{"formula": "(100)-oriented tetragonal Ce1 Co1 Sb2 surface", "sg": "P4/nmm, #129", "case": "6.5 Å thick layer", "xc": "PBEsol+SOC", "surface energy [J/m²]": 1.1}
{"formula": "(101)-oriented tetragonal ordered TiIn0.8Al0.2 surface", "sg": "P4/mmm, #123", "case": "8.7 Å thick layer", "xc": "HSEsol", "electron work function [eV]": 3.6}
{"formula": "cubic Hg1 K1 Rb1 Te1", "sg": "F-43m, #216", "case": "Li-on-K substitution (Li(K)), 1 in every 8 substituted", "xc": "r2SCAN+D3(BJ)", "theoretical largest energy gap near the Fermi level [eV]": 2.163, "theoretical energy gap between occupied and unoccupied states [eV]": 2.163}
{"formula": "(11-20)-oriented trigonal As1 B4 P3 surface", "sg": "P3m1, #156", "case": "8.1 Å thick layer", "xc": "HSE06", "theoretical E_g [eV]": 1.8}
{"formula": "tetragonal Hg2 S4 Si1", "sg": "I-4, #82", "case": "Bi-on-Hg substitution (Bi(Hg)) (site 2 of 2), 1 in every 10 substituted", "xc": "LDA", "remark": "doubtful: it includes the strain energy of another functional's geometry", "substitution energy E_sub [eV]": 1.6}
{"formula": "monoclinic Ga4 O8 Si1", "sg": "C2/m, #12", "xc": "r2SCAN+D4", "volume per atom [A^3/atom]": 10}
{"formula": "orthorhombic Ge6 Nb2 V1", "sg": "C222, #21", "xc": "WC", "average DOS within approximately ±0.4 eV of the Fermi level [states/eV per atom]": 0.418}
{"formula": "A15 Mo3Pt", "sg": "Pm-3n, #223", "case": "Zn-on-Pt substitution (Zn(Pt)), 1 in every 8 substituted", "xc": "r2SCAN", "average DOS within approximately ±0.4 eV of the Fermi level [states/eV per atom]": 0.910}
{"formula": "monoclinic Br1 I5 Pb1 Th1", "sg": "Cc, #9", "xc": "revM06", "remark": "doubtful: it includes the strain energy of another functional's geometry", "energy relative to the composition-weighted average of ThPbI6 and ThPbBr6 in their P-31c forms [meV per atom]": 3.167}
{"formula": "monoclinic Pb7 S1 Se5 Te1", "sg": "Cm, #8", "case": "neutral vacant Pb site (Va(Pb)) (site 5 of 7), 42-atom cell, chemical potentials of the pure elements", "xc": "r2SCAN+SOC", "remark": "doubtful: it includes the strain energy of another functional's geometry", "energy of formation [eV]": 2.1}
{"formula": "(010)-oriented monoclinic ordered Ge0.5Si0.5O2 surface", "sg": "Pc, #7", "case": "7.1 Å thick layer", "xc": "PBEsol", "surface energy [J/m²]": 1.5}
{"formula": "(110)-oriented orthorhombic Ba1 H4 Mg1 surface", "sg": "Cmcm, #63", "case": "7.9 Å thick layer", "xc": "r2SCAN", "E_vac − E_CBM [eV]": 0.8}
{"formula": "tetragonal Ag1 Ca2 Sn4 Zn3", "sg": "P-4m2, #115", "case": "neutral vacant Sn site (Va(Sn)) (site 1 of 3), 30-atom supercell", "xc": "r2SCAN", "remark": "doubtful: a label or description may not fit the structure that was computed", "average DOS within approximately ±0.4 eV of the Fermi level [states/eV per atom]": 0.327}
{"formula": "In2SbTe", "sg": "P4/mmm", "xc": "MACE-MPA-0 (machine-learned potential)", "G_VRH [GPa]": 20.91, "Young's modulus E in the Hill approximation [GPa]": 54.66, "C11 [GPa]": 69.51, "C12 [GPa]": 46.29, "C13 [GPa]": 23.09, "C33 [GPa]": 101.9}
{"formula": "(110)-oriented tetragonal Ag1 Cr1 Ti2 surface", "sg": "P4/mmm, #123", "case": "4.3 Å thick layer", "xc": "r2SCAN", "surface energy [J/m²]": 1.9}
{"formula": "(10-10)-oriented hexagonal In1 O1 Sr3 surface", "sg": "P63/mmc, #194", "case": "12.6 Å thick layer", "xc": "PBEsol", "theoretical E_g [eV]": 0.0}
{"formula": "tetragonal B1 Co1 Mg1", "sg": "P4/nmm, #129", "case": "neutral vacant Mg site (Va(Mg)), 24-atom cell, chemical potentials of the pure elements", "xc": "SevenNet-0 (machine-learned potential)", "remark": "doubtful: it relaxed to a cell whose proportions differ from the given one's by over 8%", "energy of formation [eV]": 1.4}
{"formula": "trigonal C5 Mo1 Si2 Ti2", "sg": "P3m1, #156", "xc": "r2SCAN", "unit cell dimension a [Å]": 3.191, "c-axis lattice parameter [Å]": 13.57}
{"formula": "monoclinic N1 O3 Zr8", "sg": "C2/m, #12", "case": "neutral vacant Zr site (Va(Zr)) (site 1 of 3), 36-atom supercell", "xc": "r2SCAN", "average DOS within approximately ±0.4 eV of the Fermi level [states/eV per atom]": 0.498}
{"formula": "(11-20)-oriented rhombohedral Ge1 Ni2 Sr1 surface", "sg": "R-3m, #166", "case": "4.1 Å thick layer", "xc": "OFR2", "remark": "doubtful: it includes the strain energy of another functional's geometry", "surface energy [J/m²]": 1.2}
{"formula": "Fe3Al", "sg": "Fm-3m", "case": "Be substituting for Fe (next to 4 Al and 4 Fe), 1 in 24", "xc": "r2SCAN", "average DOS within approximately ±0.4 eV of the Fermi level [states/eV per atom]": 0.671, "DOS spin polarization near E_F [%]": -48.36, "net μ_spin per cell [μB]": 56.42, "highest spin magnetic moment among all atomic sites [μB]": 2.725}
{"formula": "monoclinic Pt1 S5 Se5 Sn4", "sg": "Cm, #8", "case": "two-dimensional (2D) nanosheet, N = 2 layers", "xc": "rSCAN", "remark": "doubtful", "E_vac − E_CBM [eV]": 5.1}
{"formula": "Rh3Co7", "sg": "Amm2", "xc": "HSE06", "average DOS within approximately ±0.2 eV of the Fermi level [states/eV per atom]": 0.311, "DOS spin polarization near E_F [%]": -22.89, "highest spin magnetic moment among all atomic sites [μB]": 2.173}
{"formula": "CdIn7Sn", "sg": "Fmm2", "xc": "PBEsol", "average distance from Sn to its 12 nearest neighbors [Å]": 3.292}